Compound  Case  Theory  Remark  ΔE‡ [eV]  Reverse activation energy from the adsorbed products [eV]  ΔE‡_overall, largest rise from any state to a subsequent one, desorption step included [eV]
otherwise H-covered Si(001)-2×1  reaction Br* + H* → HBr(g) (recombinative desorption) at neighbouring atoms of two dimers in one row (Si-Br and Si-H), 2.36 nm² cell  r²SCAN+rVV10  this method missed its lab check on barriers  2.91  0.00  3.23
amorphous SiO2 with 4.1 OH per nm²  reaction O-H* + O-HfCl3* → (O)2HfCl2* + HCl (later ligand exchange; following O-H* + HfCl4 → O-HfCl3* + HCl; the grafted Hf is bonded to one O and one OH of the surface), 1.45 nm² cell  HSE06-D3(BJ)//r²SCAN+rVV10  r2SCAN+rVV10 missed its lab check on barriers; a higher saddle may lie on the way; one patch of a glass that a learned potential made  0.53  0.09  0.78